Calculated properties

Crystal & System & Functional & Remark & Electron affinity (from the bulk band edge, face with the higher vacuum level) [eV] & Electron affinity (from the bulk band edge, face with the lower vacuum level) [eV] \\
\hline
substrate-free ZrO$_2$ film 5 cation layers thick, cut parallel to the (210) plane of the antipolar Pbca crystal & pristine surface, indexed using lattice parameters 10.1, 5.3 and 5.1 Å & one-shot HSE06 on r2SCAN+rVV10 orbitals and geometries & not checked against measurements; the k-mesh can miss a band edge & 1.54 & 1.44 \\
substrate-free HfO$_2$ film 5 cation layers thick, cut parallel to the (201) plane of the antipolar Pbca crystal & pristine surface, indexed using lattice parameters 10.0, 5.2 and 5.0 Å & r2SCAN+rVV10 & not checked against measurements; it may have no barrier to the lower form; only metastable; the k-mesh can miss a band edge & 2.25 & 1.92 \\